DFT results

Calculations on Mg on Si's site next to S on C's site in 4H-SiC in P63mc (4H polytype, charge +1, spin 1/2, on the quasi-cubic site of C and the quasi-cubic site of Si, about C1 symmetry, nucleus: Mg with 4 C at 2.02 to 2.57 Å and 1 S at 2.36 Å, part of the defect, 2.1 Å from the atom with the most spin) with hybrid DFT (HSE06) (remark: rough, as it's sensitive to the k-mesh; the isotropic part lacks core polarization) yield a magnesium-25 hyperfine interaction along the principal axis of weakest coupling of -0.67 MHz, a ²⁵Mg principal hyperfine coupling constant of intermediate magnitude of 10.9 MHz and a ²⁵Mg HFC principal component A$_{ii}$ (largest in magnitude) of 11.0 MHz.
With hybrid DFT (HSE06), we obtain for the Sc–B complex ($\mathrm{Sc_{Mg}}$–$\mathrm{B_{Mg}}$) in periclase (magnesium oxide) (charge +1, spin 1/2, about Cs symmetry, nucleus: Mg with 6 O at 2.04 to 2.12 Å and 1 B at 2.53 Å, 2.53 Å from the atom with the most spin) (remark: the isotropic part lacks core polarization) a magnesium-25 hyperfine interaction along the principal axis of weakest coupling of -3.46 MHz, a ²⁵Mg principal hyperfine coupling constant of intermediate magnitude of -3.52 MHz and a ²⁵Mg HFC principal component A$_{ii}$ (largest in magnitude) of -3.94 MHz.
With hybrid DFT (HSE06), we obtain for Mg on C's site next to O on C's site in C in Fd-3m (charge -1, spin 1/2, about Cs symmetry, nucleus: Mg with 1 O at 1.75 Å and 10 C at 1.84 to 2.56 Å, part of the defect, 2.55 Å from the atom with the most spin) (remark: the isotropic part lacks core polarization) a magnesium-25 hyperfine interaction along the principal axis of weakest coupling of 0.73 MHz, a ²⁵Mg principal hyperfine coupling constant of intermediate magnitude of 1.79 MHz and a ²⁵Mg HFC principal component A$_{ii}$ (largest in magnitude) of 1.92 MHz.